Simulation summary

Formula, System, Theory, Remark, Energy cost of removing the bound H as a free atom with EF at the conduction band edge of GaN [eV]
a Si dangling bond (backed by three N) with added H near the interface of Si3N4 on GaN(1-100), 5.0 Å into the amorphous Si3N4 from interface 2, DFT-HSE06, one site in one model; a lower structure may be missing; not checked against measurements, 3.37